[r2SCAN+rVV10] HgSe [P63/m]: occupation n_5d per Hg atom = 9.9, centroid of the occupied Hg 5d PDOS (E_F = 0) = -6.91 eV, occupation n_4p per Se atom = 4.9, centroid of the occupied Se 4p PDOS (E_F = 0) = -2.66 eV
[r2SCAN+rVV10] Ag3 Br2 Cl4 [C2/m]: electron band mass = 2.00 m_0
[r2SCAN+rVV10] TlZnScCl6 [P-31c]: occupation n_3p per Cl atom = 5.5, barycentre of the filled part of the Cl 3p band referenced to the valence band edge E_v = -2.08 eV
[r2SCAN+SOC] Mg2 N2 Zn1 [C2/m]: valence-band spin-splitting energy = 0.00 meV, α (VB spin splitting) = 0.00 eV Å, conduction band spin-splitting energy = 0.00 meV, spin-splitting coefficient α_CB = 0.00 eV Å
[DFT (r2SCAN)] Ca1 Mg4 Pd2 [P4_2/mnm]: absorptive part of the interband relative permittivity at 3 eV = 5.5, absorptive part of the interband relative permittivity at 5 eV = 2.9
[DFT (r2SCAN)] Ac2 Li1 O6 Rh1 [C2/m]: zz component of the Li electric-field-gradient tensor in its principal axis system = -0.02 ×10²¹ V/m², zz component of the Rh electric-field-gradient tensor in its principal axis system = 3.12 ×10²¹ V/m², Rh quadrupolar asymmetry parameter η_Q = 0.95, zz component of the Ac electric-field-gradient tensor in its principal axis system = 9.47 ×10²¹ V/m², Ac quadrupolar asymmetry parameter η_Q = 0.67
[DFT (r2SCAN)] MnNiPdAl [F-43m]: unscreened intraband plasma energy = 6.98 eV, lowest plasmon frequency = 15.38 eV, quasi-static Q_LSPR (−ε_1/ε_2) at 633 nm = 0.17, solar absorptance α_s (opaque) = 37 %, VLT (10 nm film) = 37 %, average interband ε₂ between 800 and 2500 nm = 8.3
[DFT (r2SCAN)] Rh4 Ru1 Ti5 [P4/mmm]: calculated energy gap = 0.00 eV